{"compound": "Be₄LiNa₃Sb₄", "space_group": "I4mm", "method": "DFT-r2SCAN", "mean electron mass [m_e]": 0.32}
{"compound": "ZnCdMg₂Se₄", "space_group": "Cm", "method": "DFT (LDA)", "mean electron mass [m_e]": 0.13}
{"compound": "NiC₄N₂H₈O₄", "space_group": "C2/m", "system": "sheet, 2 layers thick", "method": "r2SCAN+rVV10", "mean electron mass [m_e]": 2.83}
{"compound": "Hg₂AgBSe₄", "space_group": "I-4", "method": "HSE12", "mean electron mass [m_e]": 0.09}